{"compound": "clean GaN(10-10) surface", "system": "Mo atom (bonded to 6 F, and to N of the surface) of intact adsorbed MoF6, surface concentration Γ = 1.01 nm⁻²", "method": "r2SCAN+rVV10", "shortest Mo–F bond length [Å]": 1.82, "longest Mo-F bond distance [Å]": 2.12, "r(Mo_ads–N_surf) [Å]": 1.87, "vertical distance above the highest heavy atom of the adsorbate-free surface [Å]": 1.9}
{"compound": "bixbyite-phase In2O3 (111) surface after fluorination (3.4 × 10¹⁴ bridging F atoms/cm²)", "system": "Mo atom (in F5Mo; bonded to 5 F, and to O of the surface) of reacted MoF6 (split into F5MoO (with O from the slab, on In) and F (on In)), surface concentration Γ = 0.56 nm⁻²", "method": "r2SCAN+rVV10", "remark": "other products may be lower", "shortest Mo–F bond length [Å]": 1.83, "longest Mo-F bond distance [Å]": 2.08, "r(Mo_ads–O_surf) [Å]": 1.66, "vertical distance above the highest heavy atom of the adsorbate-free surface [Å]": 2.2}